{"formula": "reaction Al(CH3)2(Cp)* → Al(CH3)2* + (Cp)* on Al/Cu-terminated θ-CuAl2(101)", "xc": "RPBE//rev-vdW-DF2", "activation barrier relative to the adsorbed reactant [eV]": 0.31, "ETS − E(gas-phase reactant) [eV]": 0.27}
{"formula": "hydroxylated α-cristobalite SiO2(101) (single silanols, 4.9 OH/nm²)", "case": "band of the Si-O stretch of OH bonded to Si (mixed with the motion of the slab's own bonds; bend of OH bonded to Si; the lower in wavenumber of 2 such; one mode per cell) at the reacting site before the step Zn-O-H* + Hf(NMe2)4 → Zn-O-Hf(NMe2)3* + HNMe2 (earlier: ZnMe2 binds at O-H and loses Me as CH4, then H2O replaces the grafted group's Me with OH, releasing CH4), 1.6 nm² per periodic cell", "xc": "DFT-PBEsol", "remark": "not checked against measurements", "per-cell infrared absorption intensity for light polarized normal to the surface [km/mol]": 64}
{"formula": "hexagonal La2O3", "sg": "P-3m1", "case": "(Sr(La) + Si(La)) complex, charge -2, C1 symmetry, local vibrational mode: the highest of 2, mainly a stretch of O-Si", "xc": "RPBE at r²SCAN's lattice", "remark": "its lab check passed, but had no case like this; the structure may be metastable in r2SCAN", "ω_harm [1/cm]": 675}
{"formula": "bare tetragonal W2N(001), of the β-Mo2N type", "case": "ordered monolayer of the amine C18H39N (R-NH2 → RNH2*, R = octadecyl), 3.64 molecules per nm², 2 per cell", "xc": "rev-vdW-DF2", "remark": "this kind of calculation missed its lab check", "adlayer thickness from the outermost atom of the uncoated surface to that of the adsorbates, disregarding hydrogen [Å]": 16.2}
{"formula": "monoclinic HfO2(010) sandwiched between W(110) electrodes with 5.6 additional O atoms/nm²", "case": "Hf atom (bonded to 6 O at 2.02 to 2.34 Å and 1 C at 2.23 Å; bonded to the added C; 3.1 Å into the monoclinic HfO2(010) from the electrode's outer plane) at C on O's site (1.5 Å outside the electrode's outer plane) in a stack", "xc": "LAK ΔSCF on r²SCAN geometries", "remark": "atoms' shifts narrowly missed their lab check; one small model of the interface; the shift's zero is unsure by a few tenths of an eV; the frozen core made Hf's shifts 21% too large in test molecules", "Hf 4f XPS chemical shift relative to the average binding energy 3–5.5 Å from the metal electrode in defect-free monoclinic HfO2(010) [eV]": -0.41}
{"formula": "vapor-phase exchange reaction [Ti(CH3CH(CH3)O)4] + Si2H6 → [TiH(CH3CH(CH3)O)3] + CH3CH(CH3)OSiH2SiH3", "xc": "PBE0-D3(BJ)//ωB97X-D3(BJ)", "remark": "not checked against measurements", "298 K reaction enthalpy [kJ/mol]": 74.5}
{"formula": "monoclinic HfO2", "sg": "P21/c", "case": "W on Hf's site next to a vacancy of O, charge 0, spin 1, on the O site with 4 Hf at a mean 2.20 Å, about C1 symmetry, nucleus: Hf with 6 O at 2.01 to 2.27 Å, 3.32 Å from the atom with the most spin", "xc": "hybrid DFT (HSE06)", "remark": "hardly checked against measurements for such a metal; the isotropic part lacks core polarization", "smallest-magnitude principal value of the ¹⁷⁷Hf hyperfine tensor [MHz]": -8.92, "¹⁷⁷Hf principal hyperfine coupling constant (middle by magnitude) [MHz]": -9.25, "¹⁷⁷Hf HFC principal value Aii (greatest in magnitude) [MHz]": -11.6}
{"formula": "wurtzite GaN", "sg": "P63mc", "case": "As on N's site next to Be on Ga's site, charge +1, Cs symmetry, atom: the defect's Be, with 3 N and 1 As as neighbours", "xc": "DFT (r2SCAN)", "remark": "the structure may be metastable in r2SCAN; the structure changed as it relaxed", "on-site force constant along the stiffest axis (all other atoms fixed) [eV/Å²]": 13.3, "on-site force constant along the intermediate principal axis (all other atoms fixed) [eV/Å²]": 12.8, "self-force constant along the softest principal axis with the rest of the lattice frozen [eV/Å²]": 10.6}
{"formula": "m-ZrO2", "case": "(Vac(O) + Si(Zr)) complex, charge +1, spin 1/2, on the O site with 3 Zr at a mean 2.09 Å, about C1 symmetry, nucleus: Zr with 6 O at 2.04 to 2.35 Å, 3.82 Å from the atom with the most spin", "xc": "hybrid DFT (HSE06)", "remark": "hardly checked against measurements for such a metal; this charge is never the stable one; the orbital term is left out, and may be large; the isotropic part lacks core polarization", "axial hyperfine parameter b of ⁹¹Zr (defined by A∥ = a + 2b) [MHz]": -12.0}
{"formula": "4H-SiC", "case": "(O(i) + Vac(Si)) complex, Si_h site, net magnetic moment 0 μB when the charge is 0 and 1 μB when it is -1", "xc": "DD-r²SCAN", "remark": "the same atoms are lower as another defect; the spin is unsure; may be a broken-symmetry spin state; such values missed their lab check", "PL band width W(0 K) for electron capture by the 0 state [eV]": 0.28, "emission FWHM at 0 K for hole capture in charge state -1 [eV]": 0.41}
{"formula": "aqueous HF/H3O⁺ cleavage of the Ge–Ge bond in GeH(OH)2–GeH3, a cluster model for germanium", "case": "extra explicit H2O: 3, etchant: 1 mol/L, preassociated, mechanism: associative, path: alternative to lowest found", "xc": "LC-ωPBE-D3(BJ)/SMD//B3LYP-D4", "remark": "this method missed its lab check; ωB97M-V's barriers for Ge and SiGe are far above those from measured etch rates", "Gibbs energy of activation at 25 °C taken as the largest increase from the reactants or any preceding minimum [kJ/mol]": 179.7}
{"formula": "amorphous In-Ga-Zn-O (In:Ga:Zn = 3:2:1)", "case": "In atom (bonded to 5 O; 3.22 Å from the defect) at an O vacancy (charge +2; the missing O was bonded to 4 In; nearest metals In at 2.3 Å, In at 2.5 Å, In at 2.6 Å, In at 2.9 Å and In at 3.2 Å)", "xc": "HSE06 on r²SCAN geometries", "remark": "such values missed their lab check, which had only other elements; a learned potential made the glass", "indium-115 quadrupolar coupling C_Q [MHz]": 122}
{"formula": "reaction Si2Cl6* → SiCl2SiCl3* + Cl* on Si-terminated tetragonal MoSi2(112) precovered with 3.0 (Cp) per nm²", "case": "slab cell with a surface area of 1.65 nm²", "xc": "RPBE//rev-vdW-DF2", "remark": "the layer rearranges into a higher form than its reference, and a lower one may exist; the search may have missed a lower arrangement of the layer; the clean surface's cell may differ in width; the clean surface's value is doubtful; it binds differently on the clean surface", "coverage-induced shift of the transition-state energy from its clean-surface value, both relative to the gas phase [eV]": 0.84}
{"formula": "amorphous In-Ga oxide (In:Ga = 1:2)", "case": "O atom (bonded to 1 In and 3 Ga; 2.81 Å from the defect) at interstitial H (charge +1; as a hydroxyl; nearest metals Ga at 2.4 Å, In at 2.6 Å, In at 2.7 Å, In at 2.9 Å and Ga at 3.1 Å)", "xc": "LAK on r²SCAN geometries", "remark": "such values missed their lab check; a learned potential made the glass", "C_Q (e²qQ/h) of ¹⁷O [MHz]": -2.38}
{"formula": "SiH2I2* → SiHI2* + H* on I-precovered, Si-terminated TaSi2(10-12) (6.5 I/nm²)", "case": "slab cell with a surface area of 1.53 nm²", "xc": "rev-vdW-DF2", "remark": "this method missed its lab check on clean surfaces' barriers; the surface itself rearranges; an adsorbed state may be short-lived; it may split as it lands; the barrier may be far too high, as the path may not begin at the reactant's lowest pose; the search may have missed a lower arrangement of the layer; a lower path, on which other bonds change too, may exist", "activation barrier relative to the adsorbed reactant [eV]": 2.26}
{"formula": "reconstructed clean β-Si3N4(0001) surface after replacement of 0.7 N atoms per nm² with 3 Br each", "case": "1.50 nm² slab cell", "xc": "rev-vdW-DF2//r²SCAN+rVV10", "remark": "a rebuilt layer, which a real surface needn't reach", "vacuum potential energy step change from the unmodified surface, relative to the deep-slab potential [eV]": 0.12}
{"formula": "amorphous In-Ga-Zn-O (In:Ga:Zn = 1:1:2)", "case": "Zn atom (bonded to 4 O; 3.99 Å from the defect) (the higher in coupling of 2 such) at interstitial H (charge -1; as H on metal; nearest metals Ga at 1.6 Å, In at 2.2 Å, Zn at 2.6 Å, Zn at 2.7 Å and Ga at 3.6 Å)", "xc": "LAK on r²SCAN geometries", "remark": "such values missed their lab check; a learned potential made the glass; usually not the lowest form at this charge; includes a lasting rearrangement of the glass; the sign means little, as η is near 1", "⁶⁷Zn NQCC (C_Q) [MHz]": -15.7}
{"formula": "glassy Ga2O3", "case": "Ga atom (bonded to 6 O; 3.85 Å from the defect) at interstitial H (charge -1; as H on metal; nearest metals Ga at 1.7 Å, Ga at 1.9 Å, Ga at 2.8 Å, Ga at 3.2 Å and Ga at 3.3 Å)", "xc": "DFT (r2SCAN)", "remark": "such values missed their lab check; a learned potential made the glass; usually not the lowest form at this charge", "C_Q(⁷¹Ga) [MHz]": 19.5, "ηQ": 0.62}
{"formula": "a-In-Zn-O (cation ratio In:Zn = 5:1)", "case": "Zn atom (neighbours O at 2.03, 2.09, 2.10 and 2.15 Å; H at 1.76 Å; nearest metal Zn at 2.79 Å; 1.76 Å from the defect) at interstitial H (charge -1; as H on metal; nearest metals Zn at 1.8 Å, In at 2.0 Å, In at 3.3 Å, In at 3.3 Å and In at 3.4 Å)", "xc": "DFT (r2SCAN)", "remark": "such values missed their lab check; a learned potential made the glass; usually not the lowest form at this charge", "⁶⁷Zn NQCC (C_Q) [MHz]": 12.0, "ηQ": 0.08}
{"formula": "InGaAs2 (indium gallium arsenide)", "case": "As knock-on, CuAu-type ordered zinc blende, 2 Ga + 2 In nearest neighbours, 144-atom supercell, 0 K, PKA ≈3° from [1-11] and 5° from the nearest bond, impact parameter 0.2 Å to the Ga atom 2.5 Å ahead along the path, single trajectory at E_PKA = 9.95 eV", "xc": "r²SCAN molecular dynamics", "number of surviving As vacancies": 0.00, "number of surviving Ga vacancies": 1, "number of surviving In vacancies": 0.00, "number of surviving interstitials, off-site atoms and antisites": 1, "number of atoms relocated to another lattice site of their own species": 0.00, "final distance of the primary recoil atom from its original lattice site [Å]": 0.2}
{"formula": "tetragonal (P42/nmc) HfO2 with La on 6.25% of the cation sites and compensating vacancies on 1.56% of the O sites, with the dopants filling adjacent cation planes in turn, normal to the polar phase's b axis", "case": "stress-free, Hf30La2O63 cell", "xc": "hybrid DFT (HSE06)", "remark": "the same calculation in r2SCAN+rVV10 missed its lab check; the tetragonal cell is distorted, and is tetragonal only on average", "direction-averaged clamped-strain static permittivity": 27.9, "smallest principal component of the clamped static dielectric tensor": 23.2, "median principal value of the static relative permittivity tensor, constant strain": 26.9, "largest eigenvalue of the static dielectric tensor at fixed strain": 33.6}
{"formula": "gaseous CoF(iPr-amd)⁻", "case": "triplet, anion of: (N,N'-diisopropylacetamidinato)fluorocobalt", "xc": "ωB97X-D3(BJ)", "q_Hirshfeld(Co) [e]": 0.00, "q_Hirshfeld(F) [e]": -0.45, "Hirshfeld q of the N,N'-iPr2-acetamidinate ligand [e]": -0.55, "Hirshfeld spin density on Co": 1.93, "Hirshfeld spin density on F": 0.04, "Hirshfeld spin population on the N,N'-diisopropylacetamidinato ligand": 0.03}
{"formula": "amorphous In-Ga-Zn-O (In:Ga:Zn = 2:1:1)", "case": "O atom (neighbours Ga at 1.98 Å (which has 5 O), In at 2.11 Å (5 O), In at 2.20 Å (6 O), In at 2.32 Å (6 O)), pristine, quenched model 8", "xc": "HSE06 ΔSCF on r²SCAN geometries", "remark": "not checked against measurements; a learned potential made the glass", "O 1s BE shift vs. mean O BE of the defect-free film [eV]": 0.06}
{"formula": "cubic Al4Sb3As", "sg": "P-43m", "case": "S(Sb), alloy with an ordered atomic arrangement", "xc": "DD-RSH-CAM", "remark": "spin-orbit coupling matters here, and is left out; a charge may not be stable; this method missed its lab check", "(+/-) thermodynamic transition level above the valence band edge [eV]": 1.44, "(+/-) thermodynamic transition level below the conduction band edge [eV]": 0.03}
{"formula": "the reaction Al(C2H5)3* → Al(C2H5)2* + C2H5* on Al-terminated Al3Ta(110) precovered with 17.2 Al per nm²", "case": "1.4 nm² cell", "xc": "harmonic transition-state theory on RPBE//rev-vdW-DF2", "remark": "the surface itself rearranges; may be too fast, as any rise to the separated fragments isn't counted; the reactant is unbound in this method, so this means little", "log10 of the forward rate coefficient in s⁻¹ at 200 °C": 10.0, "log10 of the forward rate coefficient in s⁻¹ at 300 °C": 10.4, "log10 of the forward rate coefficient in s⁻¹ at 400 °C": 10.7}
{"formula": "Ga-site vacancy close to the Al2O3/In0.5Ga0.5As(110) interface", "case": "In0.5Ga0.5As side of interface 1 (upper (110) face, against Al2O3), 1.0 Å deep, coordinated by 3 As + 1 O", "xc": "hybrid DFT (HSE06)", "remark": "one site in one model; one charge is only metastable; the defect moves or rebonds away from this site; includes a wider rearrangement of the stack; not converged with the cell's size; this method missed its lab check", "thermodynamic charge-state transition energy (+1/0) from the valence band top of In0.5Ga0.5As [eV]": 0.60, "CTL (+1/0) depth below the In0.5Ga0.5As CBM [eV]": -0.08, "(+1/0) charge transition level above the a-Al2O3 VBM [eV]": 4.70, "EC − Et (+1/0, a-Al2O3) [eV]": 0.74}
{"formula": "amorphous In-Ga-Zn-O (In:Ga:Zn = 1:4:1)", "case": "Ga atom (with a share of the trapped electrons; neighbours O at 1.91, 1.92 and 1.95 Å; nearest metal Zn at 2.41 Å; 1.73 Å from the defect) at an O vacancy holding one H (charge -1; as H on metal; the missing O was bonded to 2 Ga and 1 Zn; nearest metals Zn at 1.6 Å, Ga at 1.7 Å, Ga at 1.9 Å, Ga at 3.2 Å and Ga at 3.2 Å)", "xc": "DFT (r2SCAN)", "remark": "a learned potential made the glass; metals trap two of the electrons, and in HSE06 such forms are almost never as stable as charge +1", "increase in s-electron count within the atomic sphere relative to the same atom without the defect": 0.16}
{"formula": "amorphous In-Ga-Zn-O (In:Ga:Zn = 10:1:1)", "case": "O atom (bonded to 3 In and 1 Zn; 3.53 Å from the defect) at an O vacancy holding two H (charge 0; as two H on metals; the missing O was bonded to 2 In and 1 Ga; nearest metals In at 1.8 Å, In at 2.1 Å, Ga at 2.9 Å, In at 3.2 Å and In at 3.5 Å)", "xc": "DFT (r2SCAN)", "remark": "such values missed their lab check; a learned potential made the glass", "C_Q (e²qQ/h) of ¹⁷O [MHz]": -4.80, "ηQ": 0.28}
{"formula": "trigonal Ni-Al compound Ni2Al3", "sg": "P-3m1", "case": "Ar(i) diffusion", "xc": "r²SCAN+rVV10 on rescaled r²SCAN geometries", "remark": "not checked against measurements; reaching this path from the most stable site may cost more", "classical (001) in-plane migration barrier (no ZPE) [eV]": 1.16, "energy barrier to diffusion parallel to the (001) plane with zero-point vibrational energy from r2SCAN [eV]": 1.15}
{"formula": "Tm-doped tetragonal (P42/nmc) Hf0.5Zr0.5O2 with Tm on 12.5% of cation sites and compensating vacancies on 3.12% of O sites", "case": "cell and ions relaxed to zero stress, single Hf14Zr14Tm4O62 SQS cell", "xc": "HSE06 on r²SCAN+rVV10 geometries", "remark": "not checked against measurements; 4f levels left out", "HOMO offset relative to the polar orthorhombic Pca2_1 phase, with levels aligned at the anions [eV]": 0.02, "CBM position referenced to the CBM of the polar Pca21 phase, using anion alignment [eV]": 0.28}
{"formula": "amorphous In-Ga-Zn-O (In:Ga:Zn = 1:3:6)", "case": "H atom (of a hydroxyl; nearest O at 0.973 and 2.10 Å; its O has Zn at 1.97 Å (which has 4 O), Zn at 2.10 Å (3 O), Zn at 2.12 Å (4 O)) at interstitial H (charge -1; as a hydroxyl; nearest metals Zn at 2.6 Å, Zn at 2.7 Å, Zn at 2.9 Å, Ga at 3.0 Å and In at 3.2 Å)", "xc": "DFT (r2SCAN)", "remark": "such values missed their lab check, which had only other elements; a learned potential made the glass; it may ionize in a larger cell; metals trap two of the electrons, and in HSE06 such forms are almost never as stable as charge +1", "²H C_Q [MHz]": 0.275, "ηQ": 0.04}
{"formula": "the gas-phase protolysis PtF6 + CH3CH(CH3)OH → Pt(CH3CH(CH3)O)F5 + HF", "xc": "PW6B95-D3(BJ)//ωB97X-D3(BJ)", "remark": "the same calculation in ωB97M-V missed its lab check on transition metals' reaction enthalpies; a species has a lower, rearranged form; strong spin-orbit coupling is left out", "298 K reaction enthalpy [kJ/mol]": -160.4}